Computed values

Ta5Mo4 (P-3m1), Hf substituting for Ta (site 3 of 3), 1 in 20; r2SCAN; substitution energy: 0.59 eV
rhombohedral scandium indium telluride ScInTe2 (R3m, No. 160), Bi at the Te position (site 1 of 2), on 1 of 14 sublattice sites; r2SCAN; lattice constant a: 4.205 Å; lattice constant c: 24.33 Å; mean distance from the doped site to its 3 nearest neighbours: 3.032 Å; change in volume per atom: -0.287 %
cubic intermetallic TaRhCoZn (F-43m, No. 216); optPBE-vdW; net magnetic moment: 0.16 μB per atom
tetragonal potassium nickel oxide K3NiO2 (P4_2/mnm, No. 136); HSE06; computed band gap: 2.68 eV
orthorhombic intermetallic FeAl2 (Fddd, No. 70); EV93; computed widest gap near the Fermi level: 0.236 eV; computed gap between filled and empty levels: 0.236 eV
rhombohedral intermetallic Cu7Al6 (R-3m, No. 166); r2SCAN; formation energy: -0.16 eV per atom
Sr2SnO2S2 (C2/m); PBEsol; formation energy: -1.99 eV per atom
monoclinic Co3Se4O10Cl2 (C2/m, No. 12), Li at the Co position (site 1 of 2), on 1 of 6 sublattice sites; r2SCAN (remark: doubtful); computed widest gap near the Fermi level: 1.135 eV
orthorhombic sodium silver phosphide Na2AgP (Cmcm, No. 63), Pb at the Na position, on 1 of 16 sublattice sites; LDA (remark: doubtful: it includes the strain energy of another functional's geometry); substitution energy: 1.38 eV
monoclinic Ga4P2SbAs (Pm, No. 6); HSE06; computed band gap: 0.84 eV
monoclinic ordered Ta0.5Nb0.5P (Pc, No. 7), Sb at the P position (next to 1 Nb and 5 Ta), on 1 of 16 sublattice sites; r2SCAN+D3(BJ)-ATM (remark: doubtful: it includes the strain energy of another functional's geometry); substitution energy: 2.89 eV
tetragonal In2PBi (I-42d, No. 122), neutral P-site vacancy, pure-element reservoirs, 32-atom supercell; LDA (remark: doubtful: it includes the strain energy of another functional's geometry); formation energy: 2.18 eV
hexagonal vanadium chromium boride V2CrB6 (P6/mmm, No. 191); r2SCAN (remark: doubtful: it includes the strain energy of another functional's geometry); formation energy: -0.62 eV per atom
2H delafossite cuprous aluminate, Mn at the Al position, on 1 of 8 sublattice sites; DD-r2SCANH; net spin moment of the cell: 4 μB; largest spin moment on one atom: 3.817 μB
tetragonal ordered ZrIn0.5Al0.5 (P4/mmm, No. 123); r2SCAN; lattice constant a: 3.072 Å; lattice constant c: 8.723 Å; density: 6.540 g/cm³; mean distance to the nearest neighbour: 2.989 Å; mean distance from Al to its 12 nearest neighbours: 2.998 Å
tetragonal intermetallic BaSrPt2Al12 (I4/mmm, No. 139); PBEsol; formation energy: -0.48 eV per atom
monoclinic intermetallic Ti2TaAl9(100) slab (C2/m, No. 12), 6.8 Å thick layer; optB88-vdW; work function: 4.37 eV
Ag3Sn (Pm-3m), Au substituting for Ag, 1 in 24; vdW-DF-C09 (remark: doubtful: it includes the strain energy of another functional's geometry); substitution energy: -0.14 eV
tetragonal La3Rh2C2N3 (I4/mmm, No. 139), Si at the C position, on 1 of 10 sublattice sites; r2SCAN; lattice constant a: 3.805 Å; lattice constant c: 20.45 Å; mean distance from the doped site to its nearest neighbour: 1.727 Å; change in volume per atom: 1.625 %
CsSc2F7 (Cmmm); HSE06; computed widest gap near the Fermi level: 7.931 eV; computed gap between filled and empty levels: 7.931 eV
tetragonal holmium iron boride HoFe2B2 (I4/mmm, No. 139); PBEsol+DMFT; largest lasting moment of a d shell in the paramagnet: 0.428 μB; largest instantaneous moment of a d shell: 1.748 μB; mass enhancement of the quasiparticles: 1.541
gamma-tellurium dioxide, Se at the O position (next to 1 Te), on 1 of 16 sublattice sites; r2SCAN+D3(BJ) (remark: doubtful: it includes the strain energy of another functional's geometry); substitution energy: 2.52 eV
trigonal intermetallic YScCu2Ga2 (P-3m1, No. 164), Ti at the Sc position, on 1 of 6 sublattice sites; r2SCAN+SOC; density of states within about 0.4 eV of the Fermi level: 0.500 states/eV per atom
hexagonal titanium germanide Ti5Ge3 (P6_3/mcm, No. 193), Ta at the Ge position, on 1 of 12 sublattice sites; PBEsol; substitution energy: 3.26 eV
monoclinic lanthanum(III) selenide (La2Se3) (P2_1/m, No. 11), (100) slab, 8.2 Å thick layer; r2SCAN; electron affinity: 3.63 eV
SrHfO3 (Pnma), V substituting for Sr, 1 in 8; PBEsol+DMFT; largest lasting moment of a d shell in the paramagnet: 2.906 μB; largest instantaneous moment of a d shell: 2.970 μB
trigonal Cr2SbTe6(11-20) slab (P-31m, No. 162), 3.5 Å thick layer; PBEsol (remark: not the ground state); net magnetic moment: 0.78 μB per atom
Mn3Si (Fm-3m), Rh substituting for Si, 1 in 8; r2SCAN; lattice constant a: 5.824 Å; mean distance from the doped site to its 8 nearest neighbours: 2.546 Å; change in volume per atom: 14.34 %
tetragonal barium cobalt silicide BaCoSi(100) slab (P4/nmm, No. 129), 3.9 Å thick layer; r2SCAN; mean distance to the nearest neighbour: 2.335 Å; distance between the film's outermost nuclei: 3.000 Å; shortest distance between two atoms: 2.119 Å
VCo3 (Pm-3m), Pd substituting for Co, 1 in 24; r2SCAN; density of states within about 0.4 eV of the Fermi level: 0.814 states/eV per atom
μ-Ta6Co7; PBEsol; volume: 13.2 Å³ per atom
tetragonal intermetallic Fe3Pt2Ni(110) slab (P4/mmm, No. 123), 11.2 Å thick layer; PBEsol; density of states within about 0.2 eV of the Fermi level: 0.810 states/eV per atom; spin polarisation near the Fermi level: -63.00 %; largest spin moment on one atom: 3.136 μB